Calculated properties

r²SCAN+U run on trigonal NiVSbO6 (space group P-31c, No. 163) finished: average Bader charge of Ni = 1.44 e, average Bader charge of V = 2.39 e, average Bader charge of Sb = 3.07 e, average Bader charge of O = -1.15 e